pristine TaC(100), surface C atom (bonded to 5 Ta; level with the surface's top heavy atom; one of 13 alike) by r2SCAN on r2SCAN+rVV10 geometries => ground-state q$_{Bader}$(C) -1.81 e, C Bader charge (core-hole state, incl. hole charge) -1.79 e
zinc-blende InP (F-43m), (H$_{i}$ + V$_{P}$) complex, charge +2, atom: P with 4 In at 2.51 to 2.60 Å, 4.2 Å from the defect by r2SCAN => P Bader charge q (ground state) -0.81 e, Bader charge difference Δq of P (defective minus pristine crystal) 0.01 e
surface-bound C2 on aluminum-terminated RuAl(100) by optB88-vdW//rev-vdW-DF2 (remark: the same calculation in rev-vdW-DF2 missed its lab check) => E$_{f}$ (vs. CH$_{4}$(g), H$_{2}$(g)) 3.83 eV
surface reaction CH$_{3}$N_ads → CH$_{2}$N_ads + H_ads on tetragonal MoSi$_{2}$(110) terminated by both Mo and Si atoms by harmonic transition-state theory on optB88-vdW//rev-vdW-DF2 (remark: the same calculation in rev-vdW-DF2 missed its lab check on barriers) => log10 of the rate constant of the forward reaction in s⁻¹ at 200 °C 4.6, log10 of the rate constant of the forward reaction in s⁻¹ at 300 °C 6.0, log10 of the rate constant of the forward reaction in s⁻¹ at 400 °C 6.9, log10 k$_{b}$ (s⁻¹ per site, unit coverages) at 300 °C 8.5
an extra Mo atom in porous organosilicate glass (SiCOH) with two methyl groups to three Si, charge 0, mean over cells' lowest sites by HSE06 on r2SCAN geometries (remark: not checked against measurements; the glass is a bond-switching model) => formation energy with μ_Mo set to the energy of an isolated Mo atom -0.64 eV
PH$_{2}$* ⟶ PH* + H* dissociation on the mixed Ru/Si-terminated (110) facet of RuSi (CsCl type) by harmonic transition-state theory on rev-vdW-DF2 (remark: this method missed its lab check on barriers) => log10 of the rate constant of the forward reaction in s⁻¹ at 200 °C 5.9, log10 of the rate constant of the forward reaction in s⁻¹ at 300 °C 7.1, log10 of the rate constant of the forward reaction in s⁻¹ at 400 °C 8.0, log10 k$_{b}$ (s⁻¹ per site, unit coverages) at 300 °C 8.4
glassy InGaZnO$_{4}$, O atom (bonded to 2 In and 1 Zn; 2.77 Å from the defect) at interstitial H (charge -1; as H on metal; nearest metals Zn at 1.7 Å, Zn at 1.7 Å, In at 2.6 Å, Ga at 3.3 Å and Zn at 3.3 Å) by r2SCAN (remark: not checked against measurements; a learned potential made the glass; usually not the lowest form at this charge; without the cell's charged background, about 0.2 eV higher per unit of positive charge; with the core hole its sign may differ) => initial-state O 1s core-level shift (CLS) from the mean O binding energy in the defect-free film -0.45 eV, initial-state O 1s core-level binding energy shift relative to the same atom in the defect-free structure 0.01 eV
gaseous PdCl2, name: palladium dichloride by ωB97M-V without VV10//ωB97X-D3(BJ) => permanent dipole moment 0.00 D
clean (111) surface of copper, reaction [C4H9S]* + Hf(NEtMe)4 → NEtMe* + [C4H9S]Hf(NEtMe)3* (Hf(NEtMe)4 = tetrakis(ethylmethylamido)hafnium) at a full inhibitor layer of butanethiol (bound by BuSH → C4H9S* + ½ H2; 6.1 per nm²), less one molecule per cell,, 1.48 nm² cell, gas at 10 Pa by transition-state theory on rev-vdW-DF2//r2SCAN+rVV10 (remark: not checked against measurements; a higher saddle may lie on the way; a product has no bond to the surface, and might desorb; a surface atom is drawn up, over an unknown barrier; an inhibitor lifts off the surface, over an unknown barrier; an unconfirmed saddle; the product can fall back, so it assumes a further step that takes 1 s; the separated products may be too high; with estimated vibrations) => log10 of the site-normalized net reaction rate in s⁻¹ at 150 °C, with competing channels neglected -33.7, log10 of the site-normalized net reaction rate in s⁻¹ at 250 °C, with competing channels neglected -30.4, log10 of the site-normalized net reaction rate in s⁻¹ at 350 °C, with competing channels neglected -28.2
unsupported 4-cation-layer (101) slab cleaved from ferroelectric o-Hf$_{0.5}$Zr$_{0.5}$O$_{2}$ (Pca21), polar axis c, Hf and Zr in alternate planes, with 1 × (F⁻ added on the positive face and O replaced by F on the negative face) per 37 Å² cell by HSE06 on r2SCAN+rVV10 geometries (remark: not checked against measurements; the k-mesh can miss a band edge) => electron affinity from the bulk CBM at the positive polar surface 2.31 eV, E$_{vac}$ − E$_{CBM}$(bulk) at the negative polar face 3.27 eV
an O vacancy near the interface of HfO2/SiO2 on Si(110), 2.5 Å into the amorphous SiO2 from interface 1, the upper (110) face of Si against SiO2, at a site bonded to 2 Si by HSE06 (remark: one site in one model) => net spin moment of the cell at charge 0 0.00 μB, minimum silicon–silicon separation across the vacancy in the 0 charge state 2.31 Å
initially bare NiAl(110), after adsorbing 17.3 N per nm², reaction NH3(g) → N(surface) + 3/2 H2(g), 0.92 nm² cell by RPBE//r2SCAN+rVV10 (remark: r2SCAN+rVV10 missed its lab check; a rebuilt layer, which a real surface needn't reach) => mean differential reaction energy over the range from zero to this coverage 0.87 eV
Ge-Si hydrolysis aided by F⁻ (aqueous, SiGe modeled as the cluster GeH$_{2}$(SiH$_{3}$)-SiH$_{3}$), 3 further explicit waters, etchant at 1 mol/L, direct path with no adduct by ωB97M-V/SMD//B3LYP-D4 (remark: this method missed its lab check; rough, as its top isn't a saddle; ωB97M-V's barriers for Ge and SiGe are far above those from measured etch rates) => ΔG‡ component at 25 °C from the electronic energy in vacuum 85.7 kJ/mol, continuum solvation correction ΔΔG_solv to the free-energy barrier at 25 °C 41.3 kJ/mol, ZPE contribution to ΔG‡ at 25 °C -4.0 kJ/mol, finite-temperature enthalpy correction to the Gibbs free energy barrier (without ZPVE) at 25 °C 0.9 kJ/mol, entropic contribution (−TΔS‡) to the Gibbs free energy of activation at 25 °C 50.0 kJ/mol
(312) twinning boundary in the MnP-type phase of NiSi by r2SCAN (remark: not checked against measurements; a lower structure may exist) => GB energy 1.097 J/m², interface excess volume per area 0.09 Å
pristine TiN(100), surface Ti atom (bonded to 5 N, and to C of the adsorbate; 0.1 Å below the adsorbate-free surface's top heavy atom; one of 2 alike) beside intact adsorbed AlMe3, coverage 0.86 per nm² by r2SCAN ΔSCF on r2SCAN+rVV10 geometries (remark: its lab check passed, but had no case like this; its calibration, in a metal, may not carry over) => Ti 2p3/2 binding energy (referenced to the Fermi level, calibrated to one measured line) 454.80 eV
Al(CH$_{3}$CH(CH$_{2}$)CH$_{3}$) on the Al/Rh-terminated RhAl(110) surface by RPBE//rev-vdW-DF2 (remark: the same calculation in rev-vdW-DF2 missed its lab check) => energy of formation from Al(s), CH$_{4}$(g) and H$_{2}$(g) 1.92 eV
wurtzite Al$_{0.67}$Sc$_{0.33}$N containing 4.17 at.% boron relative to total cations, stress-free, one quasi-random Al30Sc16B2N48 cell, single domain by HSE06 (remark: not checked against measurements) => e33 2.84 C/m², e31 -0.77 C/m², e15 -0.22 C/m², e31,f piezoelectric coefficient of a substrate-clamped film -2.61 C/m²
amorphous Al2O3 with 7.2 OH per nm², reaction O-H* + Mo(MeCp)(CO)2(NO) → O-Mo(CO)2(NO)* + MeCpH (Mo(MeCp)(CO)2(NO) = dicarbonyl(methylcyclopentadienyl)(nitrosyl)molybdenum) at a full inhibitor layer of (dimethylamino)trimethylsilane (bound by SiMe3(NMe2) + H* → SiC3H9* + C2H7N; 2.7 per nm²), 1.11 nm² cell, gas at 10 Pa by transition-state theory on ωB97M-V//r2SCAN+rVV10 (remark: not checked against measurements; from a constrained structure, not a true saddle; one patch of a glass that a learned potential made; the slab has a lower form; with estimated vibrations) => log10 of the site-normalized net reaction rate in s⁻¹ at 150 °C, with competing channels neglected -22.5, log10 of the site-normalized net reaction rate in s⁻¹ at 250 °C, with competing channels neglected -18.6, log10 of the site-normalized net reaction rate in s⁻¹ at 350 °C, with competing channels neglected -16.0
substitutional Sn on one Si site 4.5 Å below the Si-terminated IrSi(011) surface, axes b < a < c by BEEF-vdW on rescaled rev-vdW-DF2 geometries (remark: the same calculation in rev-vdW-DF2 missed its lab check on pure metals; a whole plane shifted sideways, so it may depend on the slab's size) => substitution energy referenced to solid α-Sn and solid Si 1.67 eV
TiAl$_{3}$ (I4/mmm), interstitial Cl diffusion by r2SCAN+rVV10 on rescaled r2SCAN geometries (remark: not checked against measurements) => migration barrier for 3D diffusion without ZPE correction 0.56 eV, activation energy for three-dimensional migration including r2SCAN zero-point energy 0.54 eV
clean (110) surface of molybdenum, reaction benzaldehyde → C7H5O* + H* (by C-H scission), 1.12 nm² cell, gas at 10 Pa by transition-state theory on r2SCAN+rVV10 (remark: this method missed its lab check on sticking probabilities; assumes that the H is carried off) => log10 of the site-normalized net reaction rate in s⁻¹ at 150 °C, with competing channels neglected 4.4, log10 of the site-normalized net reaction rate in s⁻¹ at 250 °C, with competing channels neglected 4.3, log10 of the site-normalized net reaction rate in s⁻¹ at 350 °C, with competing channels neglected 4.3, log10 of the site-normalized net reaction rate in s⁻¹ at 450 °C, with competing channels neglected 4.3
hydroxylated α-cristobalite SiO$_{2}$(101) (single silanols, 4.9 OH/nm²), band of the Zr-Cl stretch of Cl bonded to Zr (mixed with the skeletal bend at Hf bonded to five O; one mode per cell) at the reacting site after the step Hf-O-H* + ZrCl4 → Hf-O-ZrCl3* + HCl (earlier: HfCl4 binds at O-H and loses Cl as HCl, then H2O replaces the grafted group's Cl with OH, releasing HCl (three times)), 1.6 nm² cell by r2SCAN+rVV10 (remark: the product may have lower forms; less sure, as it couples to atoms that were held) => contrib. of named motion to band 51 %
SiHCl$_{3}$* dissociation to SiCl$_{3}$* + H* over Si-terminated TiSi(210) (lattice constants b < c < a) by rev-vdW-DF2 => r(Si···H) of the scissile bond in the transition structure 1.83 Å, TS imaginary mode frequency with a frozen slab (absolute value) 117 cm⁻¹, net Bader charge on the adsorbate in the activated complex -1.02 e, E$_{ZPE}$(TS) − E$_{ZPE}$(IS) -0.05 eV
unmodified β-Ga$_{2}$O$_{3}$(010) surface, ligand transfer O* + SO2Cl2 → O-SO2Cl* + Cl*, which hands Cl to a top Ga atom (originally bonded to 3 O), 1.37 nm² cell by HSE06-D3(BJ)//r2SCAN+rVV10 (remark: not checked against measurements; the surface is metastable, as it has a lower form) => energy barrier from the adsorbed state 0.49 eV, TS energy relative to separated reactants -0.56 eV, activation energy of the reverse reaction 3.45 eV, overall activation barrier (maximum energy increase from any state to a subsequent one) 0.49 eV